Calculations on ordered ZnSn0.5Ge0.5As2 (No. 82) with HSEsol yield an electron effective mass of 0.04 mₑ. With TM, we obtain for a 2D sheet of ordered GaTe0.5S0.5 (No. 164) (2L) an electron effective mass of 0.19 mₑ. Calculations on SnCa2S2O2 (No. 55) with LDA yield an electron effective mass of 0.32 mₑ. Calculations on Al6AsP5 (Cm) with PBEsol (remark: doubtful) yield an electron effective mass of 0.31 mₑ. Calculations on chalcopyrite BeCN2 (No. 122) with r2SCAN yield an electron effective mass of 0.39 mₑ. Calculations on ordered Rb0.5K0.5N3 (No. 97) with HSEsol yield an electron effective mass of 1.05 mₑ. With r2SCAN, we obtain for ordered Y3GaSe4.5S1.5 (No. 1) (remark: doubtful) an electron effective mass of 0.75 mₑ. With r2SCAN, we obtain for AlGa4InSb6 (No. 8) an electron effective mass of 0.06 mₑ. With SOGGA, we obtain for Sb3As5Se12 (No. 6) an electron effective mass of 0.33 mₑ. With HSE06, we obtain for PbSnZn4Ge2As8 (No. 5) an electron effective mass of 0.04 mₑ. Calculations on Na2KP (No. 59) with r2SCAN yield an electron effective mass of 0.15 mₑ. Calculations on ordered Ba0.5Sr0.5TaNO2 (No. 8) with PBEsol yield an electron effective mass of 0.50 mₑ. With GLLB-SC, we obtain for TiSiC2 (No. 156) (remark: doubtful) an electron effective mass of 0.38 mₑ. Calculations on Ba2Ca2Ag4Te3SF4 (I4mm) with r2SCAN yield an electron effective mass of 0.31 mₑ. With r2SCAN+rVV10, we obtain for CrLaCl5F (No. 107) (remark: doubtful) an electron effective mass of 1.04 mₑ. With MS-B86bl, we obtain for MgZrRhIn (F-43m) an electron effective mass of 0.76 mₑ. With HSEsol, we obtain for a sheet of Al3B5N5P3 (Cm) (1 layer) an electron effective mass of 0.60 mₑ. Calculations on Bi3Cs3S3TeSe2 (No. 8) with HSE06 yield an electron effective mass of 0.22 mₑ. With r2SCAN, we obtain for ordered ZnS0.25Se0.25Te0.5 (No. 121) an electron effective mass of 0.14 mₑ. With r2SCAN, we obtain for ordered Cu2HgSiS2Te1.5Se0.5 (No. 1) an electron effective mass of 0.11 mₑ. With r2SCAN+rVV10, we obtain for ordered GaP0.4As0.2Sb0.4 (No. 44) an electron effective mass of 0.08 mₑ. Calculations on ordered Ga2Se1.5S0.5Te (No. 8) with HSE06 yield an electron effective mass of 0.38 mₑ. Calculations on MoWSnS6 (No. 8) with HISS+SOC yield an electron effective mass of 0.94 mₑ. Experimentally, Bi2Te3 (tetradymite, R-3m) has an electron mass of 0.58 m_e (density-of-states). Calculations on Bi2Te3 (No. 160) with r2SCAN+D4 yield an electron effective mass of 0.12 mₑ.